| Formula | Symmetry | System | Method | Remark | Result |
|---|---|---|---|---|---|
| Fe$_3$Pt$_2$Ni (010) surface | C2/m | 7.9 Å thick film | DFT-HSE06 | doubtful: it includes the strain energy of another functional's geometry | surface energy γ 1.97 J m⁻² |
| Zr2TiPt4Si4 | Immm | - | LAK | doubtful: it includes the strain energy of another functional's geometry | formation enthalpy -0.93 eV/atom |
| AgHg$_2$TlS$_4$ | I-42m | Al$_{Hg}$, substituted fraction x = 1/8 | PET-OMat-S+D3(BJ) (machine-learned potential) | - | substitutional energy -2.25 eV |
| MoWOsTe4 | P-1 | - | DFT-r2SCAN | - | electron effective mass 0.73 m_e |